DFT results

crystal	space group	case	theory	result
Pt2Al3	I4/mmm	on the lattice of Ru2Al3	PBEsol+SOC	electronic density of states near the Fermi level (within about 0.2 eV) 0.231 states/eV per atom
Cd2AgZn	Pm	-	DFT-PBEsol	electronic density of states near the Fermi level (within about 0.2 eV) 0.241 states/eV per atom; Voigt–Reuss–Hill shear modulus 15.80 GPa; VRH-averaged elastic modulus E 44.55 GPa; Drude plasma energy ħω_p averaged over directions 7.766 eV; ρ0λ averaged over transport directions 11.10 10⁻¹⁶ Ω m²; Poisson's ratio νH in the Hill approximation 0.410
ordered Sn0.5Ge0.5	Pmma	at 2 GPa	DFT-HSE06	electronic density of states near the Fermi level (within about 0.2 eV) 0.028 states/eV per atom
RuNiAgAl2	I4mm	+1.5% biaxial strain in the (001) plane	optB86b-vdW	electronic density of states near the Fermi level (within about 0.2 eV) 0.417 states/eV per atom; total energy per atom referenced to zero strain 4.230 meV atom⁻¹; half-trace of the in-plane stress tensor (compression negative) 3.338 GPa
Al2ScPd2	C2/m	on the lattice of Mg2ScPd2	DFT (LDA)	electronic density of states near the Fermi level (within about 0.2 eV) 0.333 states/eV per atom
TaPd5	Cmmm	+1.6% biaxial strain in the (010) plane	DFT-PBEsol	electronic density of states near the Fermi level (within about 0.2 eV) 0.529 states/eV per atom; total energy per atom referenced to zero strain 5.840 meV atom⁻¹; half-trace of the in-plane stress tensor (compression negative) 3.896 GPa
InAl3As3N	Pm	-	TASK	electronic density of states near the Fermi level (within about 0.2 eV) 0.032 states/eV per atom
Ag2Pt5	I4/mmm	-	r2SCAN+SOC	electronic density of states near the Fermi level (within about 0.2 eV) 1.063 states/eV per atom
La3YS4	Cmmm	-	DFT-HSE06	electronic density of states near the Fermi level (within about 0.2 eV) 0.433 states/eV per atom
LaPd2Au	P4/mmm	-	DFT (LDA)	electronic density of states near the Fermi level (within about 0.2 eV) 0.233 states/eV per atom; Fermi velocity averaged over the Fermi surface 5.559 10⁵ m/s
TaZr2	Cmmm	on the lattice of TaNb2	r2SCAN+D3(BJ)	electronic density of states near the Fermi level (within about 0.2 eV) 1.409 states/eV per atom
Sc2Au3In2	R-3m	-	DFT-r2SCAN	electronic density of states near the Fermi level (within about 0.2 eV) 0.517 states/eV per atom